Simulation summary

According to DFT-PBE, tetragonal PbZrBa₂O₆ (#123) (-0.5% isotropic strain within the (110) plane) has a perpendicular strain ε⊥ along the (110) normal of 0.311 %.

According to DFT (r2SCAN), tetragonal ScSi₂NbO₈ (#119) (-2.4% isotropic strain within the (110) plane) has a perpendicular strain ε⊥ along the (110) normal of 2.737 %.

At the DFT (LDA) level, tetragonal Ca₄P₂O (#139) (+0.75% isotropic strain within the (110) plane) shows a perpendicular strain ε⊥ along the (110) normal of -0.459 %.

According to DFT-PBEsol, tetragonal ordered Cd₀.₅Zn₀.₅Te (#115) (-2.4% isotropic strain within the (110) plane) has a perpendicular strain ε⊥ along the (110) normal of 2.950 %.

At the DFT-PBE level, L12 Pt₃Ni (#221) (-2.4% isotropic strain within the (110) plane) (remark: doubtful) shows a perpendicular strain ε⊥ along the (110) normal of 3.032 %.

According to DFT-PBEsol, tetragonal Ru₂PbSrO₆ (#121) (-2% isotropic strain within the (110) plane) has a perpendicular strain ε⊥ along the (110) normal of 2.229 %.

At the DFT (LDA) level, tetragonal PbCsBr₂Cl (#123) (-2% isotropic strain within the (110) plane) shows a perpendicular strain ε⊥ along the (110) normal of 2.092 %.

According to DFT-PBEsol, tetragonal HgSnPb₂Te₄ (#123) (+3% isotropic strain within the (110) plane) has a perpendicular strain ε⊥ along the (110) normal of -0.839 %.

At the DFT-PBE level, Ca3Hg2 (P4/mbm) (-0.75% biaxial strain in the (110) plane) shows a perpendicular strain ε⊥ along the (110) normal of 0.712 %.

At the DFT-PBEsol level, ε-TiH2 (I4/mmm) (-0.5% biaxial strain in the (110) plane) shows a perpendicular strain ε⊥ along the (110) normal of 0.740 %.

According to DFT (r2SCAN), tetragonal CdCu₂GeSe₄ (-1.5% isotropic strain within the (110) plane) has a perpendicular strain ε⊥ along the (110) normal of 1.269 %.

According to DFT-PBEsol, tetragonal TaVO₄ (#119) (-1% isotropic strain within the (110) plane) has a perpendicular strain ε⊥ along the (110) normal of 1.085 %.